DFT results

crystal	symmetry	system	method	remark	result
monoclinic Pb3Sn2HgTe6	Pm	-	r2SCAN+SOC	-	DOS near EF (about ±0.4 eV) 0.179 states/eV per atom
monoclinic Sr8RhAu2	C2/m	-	PBEsol	-	lowest Γ-point phonon frequency excluding acoustic modes (imaginary reported as negative) 22.10 1/cm
monoclinic Pd4AgSn	C2/m	-	PET-OMAD-S (machine-learned potential)	-	atomic volume 15.6 Å^3/atom
hexagonal Co7Pd3	P-6m2	Fe replacing Co (site 3 of 4), doped with 4.76% iron	r2SCAN+rVV10	-	DOS near EF (about ±0.4 eV) 0.841 states/eV per atom; spin polarization ratio near the Fermi energy -68.20 %; total magnetic moment per cell 42.91 μB; largest local magnetic moment (spin contribution) 3.209 μB
orthorhombic Rb2KOCl(100) surface	Cmcm	t_film = 8.2 Å	r²SCAN	-	conduction band minimum below the vacuum level 0.99 eV
Sc5RhGa4	P4/mmm	(101) surface, 12.9 Å film	HSE12	doubtful: it includes the strain energy of another functional's geometry	γ_surf 1.50 J/m^2
Ca3Ag2Zn	P4/mmm	(110) surface, 5.1 Å film	HSE06	doubtful: it includes the strain energy of another functional's geometry	γ_surf 0.57 J/m^2
tetragonal Mg4Sc5Ni(110) surface	P4/mmm	t_film = 9.0 Å	r²SCAN	-	DOS near EF (about ±0.2 eV) 1.027 states/eV per atom; spin polarization ratio near the Fermi energy 19.46 %; largest local magnetic moment (spin contribution) 0.499 μB